{"formula": "gaseous FeF", "case": "name: iron monofluoride", "xc": "r²SCAN-D4//ωB97X-D3(BJ)", "remark": "the quartet is spin-contaminated, so the true gap may differ much; a ground state's spin is unsure", "Eel(quartet) − Eel(sextet) [eV]": 0.31}
{"formula": "amorphous In-Ga-Zn-O (In:Ga:Zn = 1:3:2)", "case": "O atom (bonded to 1 Ga and 2 Zn; 3.30 Å from the defect) at interstitial H (charge -1; as H on metal; nearest metals Zn at 1.7 Å, Zn at 1.7 Å, Zn at 2.4 Å, Zn at 3.1 Å and In at 3.1 Å)", "xc": "HSE06 on r²SCAN geometries", "remark": "such values missed their lab check; a learned potential made the glass; usually not the lowest form at this charge", "C_Q(¹⁷O) [MHz]": 5.49}
{"formula": "two-atom system of uncharged Ne and Sb in free space", "case": "lowest electronic state found, unrestricted calculation", "xc": "scalar-relativistic r²SCAN", "N↑ − N↓ at 3 Å separation": 3, "N↑ − N↓ at 3.25 Å separation": 3}
{"formula": "S occupying Al sites at the coincidence-lattice interface of RuAl(110) against Ta-terminated TaN(0001) (WC structure)", "case": "ground-state solute site, one solute per 1.51 nm² of interface, lattice-matched at 6:10 surface cells with a 24.7° twist, TaN strained by 1.6% and -0.5%", "xc": "r²SCAN", "remark": "an idealized interface, with no sites tried inside the TaN", "smallest S-Ru spacing around the S solute [Å]": 2.25, "smallest S-Ta spacing around the S solute [Å]": 2.47, "smallest S-Al spacing around the S solute [Å]": 2.83, "Bader charge of the S solute [e]": -0.77, "sulfur solute atomic volume from Voronoi analysis [Å³]": 12.7}
{"formula": "regular Hf-O bond near the interface of HfO2 on Si(001)", "case": "1.7 Å into the amorphous HfO2 from interface 1, the upper (001) face of Si against HfO2, total charge 0, reaction: among the atoms of Hf-O + H2, a step that breaks Si-O and H-H and forms Si-H, O-Hf and O-H", "xc": "HISS", "remark": "one path at one site in one model; a more direct path may be much lower; an end point may not be fully relaxed; more than one step, with one saddle converged; the path dips below its start; not checked against measurements", "energy barrier from the initial state to the transition state [eV]": 2.42}
{"formula": "alpha-Al2O3", "sg": "R-3c", "case": "N interstitial migration, path: the lowest for long-range travel, charge +3", "xc": "r²SCAN", "remark": "depends on the cell's size; not checked against measurements", "lowest principal value of the elastic dipole difference, saddle point minus orientation-averaged ground state (positive = expansive) [eV]": -8.4, "ΔP2 (ΔP1 ≤ ΔP2 ≤ ΔP3), principal values of the saddle-point elastic dipole minus the orientation-averaged ground-state dipole, positive = expansive [eV]": 8.8, "maximum eigenvalue of the elastic dipole difference P_saddle − ⟨Pgs⟩, with ⟨ ⟩ the average over orientations (positive = expansive) [eV]": 25.2}
{"formula": "gas-phase reaction NH3 + Si(OH)3(Si(OH)3) → SiH(OH)3 + Si(OH)3(NH2)", "case": "second reactant: a molecular model of an oxygen vacancy, which is an Si-Si bond; surface modeled: silica", "xc": "transition-state theory with Eckart tunneling on r²SCAN-D4//ωB97X-D3(BJ)", "remark": "not checked against measurements; another of the model's groups binds in the highest saddle, which may lie too low; one step's saddle wasn't found in DFT", "log10 k_HPL at 100 °C (k in cm³/molecule/s)": -26.1, "log10 k_HPL at 200 °C (k in cm³/molecule/s)": -23.6, "log10 k_HPL at 300 °C (k in cm³/molecule/s)": -22.0, "log10 k_HPL at 400 °C (k in cm³/molecule/s)": -20.8}
{"formula": "SiH3SiH2(ads) on (CH3)3CN-precovered Mo(110) with a (CH3)3CN areal density of 1.7 × 10^14 cm⁻²", "case": "supercell area of 1.75 nm²", "xc": "rev-vdW-DF2", "q_ads (Bader) [e]": -0.54, "ΔΦ_ads [eV]": 0.03, "highest-frequency harmonic mode of the adsorbate [1/cm]": 2146}